| Crystal | Symmetry | Case | Functional | Result |
|---|---|---|---|---|
| Ag2CrCl6 | P-1 | - | r²SCAN+rVV10 | calculated band-gap energy 0.00 eV |
| Bi3AsTe6 | R3m | (10-17) surface | r²SCAN+rVV10 | γ_surf 0.40 J/m2 |
| MgHg2Te3 | Cc | - | Boltzmann equation in r²SCAN | max-to-min anisotropy ratio of the phonon thermal conductivity at 300 K from r²SCAN BTE calculations 1.35; κ_lat along the lowest-conductivity axis (T = 300 K, r²SCAN) 0.463 W/m-K; r2SCAN Boltzmann-equation mean phonon linewidth relative to frequency at 300 K 6.91 %; r2SCAN BTE lattice thermal conductivity at 300 K, averaged over x, y and z 0.55 W/m-K |
| LuAuO2 | R-3m | - | r²SCANh, of the electrons alone, at long wavelengths | birefringence 0.149; refractive index n 2.262 |